Computed values

* CSi5 in P3m1: r2SCAN energy of formation 0.3 eV/atom
* Mn$_2$PAs in P$\bar{6}$m2, no. 187: PBE energy of formation -0.4 eV/atom
* ScSbGa4Al2N8 in I-4m2: PET-OMAD-S (machine-learned potential) energy of formation -0.7 eV/atom
* perovskite SrBiO$_3$: MACE-MPA-0 (machine-learned potential) energy of formation -2.0 eV/atom
* Y$_2$Bi$_2$NCl in P3m1, no. 156: r2SCAN+rVV10 energy of formation -0.9 eV/atom
* FeCoSi$_2$ in P2$_1$, no. 4: LDA (remark: doubtful: it includes the strain energy of another functional's geometry) energy of formation -0.7 eV/atom
* RhAgCu$_4$ in Cm, no. 8: PBEsol energy of formation 0.1 eV/atom
* AlBP$_2$ in P3m1, no. 156: PBEsol energy of formation -0.2 eV/atom
* In$_4$Al$_2$NSb$_5$ in P3m1, no. 156: r2SCAN (remark: doubtful: it includes the strain energy of another functional's geometry) energy of formation -0.1 eV/atom
* Te$_2$MoO$_9$ in Cmmm, no. 65: SCAN (remark: doubtful: it includes the strain energy of another functional's geometry) energy of formation -1.3 eV/atom
* Ga4PAs2Sb in Cm: PBE energy of formation -0.3 eV/atom
* ScInN$_2$ in C2/m, no. 12: r2SCAN+rVV10 (remark: doubtful: it includes the strain energy of another functional's geometry) energy of formation -1.1 eV/atom
* TaNb$_3$As$_2$P$_2$ in Cm, no. 8: PBE (remark: doubtful: it includes the strain energy of another functional's geometry) energy of formation -0.8 eV/atom
* Si3GeP4SeO in P1: PBEsol energy of formation -0.4 eV/atom
* CoSi in Fm$\bar{3}$m, no. 225: PBEsol energy of formation 0.1 eV/atom; vs expt.: CoSi (FeSi type, P213): formation enthalpy = -24 kcal/mol
* fluorite-type ScH2 in Fm-3m: MACE-MPA-0 (machine-learned potential) energy of formation -0.7 eV/atom; vs expt.: formation enthalpy = -0.6923 eV/atom (CaF2 type, 298 K)